According to r2SCAN, the random-alloy phase of Sn0.75Y0.25MgCu4 (F-43m, cubic) has a volume of 15 Å³/atom.

At the HSE06 level, the Nb4Ba5O15(01-11) surface (P-3m1, trigonal) (Ba-terminated, with O beneath, from the bulk band edges) shows an ionization potential of 5.6 eV.